[r2SCAN] high-temperature clinoenstatite (magnesium metasilicate) (space group C2/c): lattice thermal conductivity along a at 300 K by the Boltzmann equation in r2SCAN = 6.87 W/(m K), lattice thermal conductivity along b at 300 K by the Boltzmann equation in r2SCAN = 6.16 W/(m K), lattice thermal conductivity along c at 300 K by the Boltzmann equation in r2SCAN = 11.79 W/(m K), free path beyond which half of the heat is carried at 300 K by the Boltzmann equation in r2SCAN = 33.2 nm, mean lattice thermal conductivity with one isotope of each element at 300 K by the Boltzmann equation in r2SCAN = 8.43 W/(m K), share of the heat-carrying phonons' scattering that is by four-phonon collisions at 300 K by the Boltzmann equation in r2SCAN = 7.5 % [observed: MgSiO3 (enstatite, Pbca): thermal conductivity = 4.34 W/(m K) (293 K), thermal conductivity = 4.5 W/(m K) (298 K, average of literature measurements, mostly 20-35 C)]
[perturbation theory (r²SCAN)] Bi₂AsS₂ (space group C2/m): electronic permittivity, as AMSET was given it = 15.1